Calculated properties

r2SCAN meta-GGA gives diffusion of the interstitial C along the coincidence interface of Al3Sc(111) with N-terminated TiN(111) (commensurate 1:4 interface supercell, rotated 0°, TiN strained -3.4%/-3.4%) (remark: this method missed its lab check; an idealized interface) a defect segregation energy with respect to bulk Al3Sc (negative = bound) of -0.12 eV. RPBE gives diffusion of the Al self-interstitial along the coincidence interface of Al3Sc(111) with Ru(0001) (matched at 3:13 surface cells, rotated by 16.1°, Ru strained by 2.7% and 2.7%) (remark: the same calculation in r2SCAN missed its lab check; an idealized interface; may depend on the cell's width; metastable, as the host can rebuild around the defect) a defect segregation energy with respect to bulk Al3Sc (negative = bound) of -1.48 eV.